{"formula": "beta-Si₃N₄ (0001) with 6.0 OH and 6.0 NH groups per nm²", "case": "reaction N-H* + RuCp2 → N-Ru(C5H5)* + CpH (RuCp2 = bis(cyclopentadienyl)ruthenium), 1.50 nm² cell", "xc": "optB88-vdW//r2SCAN+rVV10", "remark": "not checked against measurements; a structure isn't fully relaxed; the slab has a lower form", "reaction energy from the separated reactants to the adsorbed products [eV]": 1.59, "overall energy change of reaction from isolated reactants to isolated products [eV]": 2.01, "desorption energy of the gaseous by-product [eV]": 0.43}
{"formula": "SiF* dissociation to F* + Si* over Si-terminated Mo₅Si₃(110)", "xc": "r2SCAN+rVV10//rev-vdW-DF2", "remark": "not checked against measurements", "reaction energy with each species adsorbed separately [eV]": 0.50}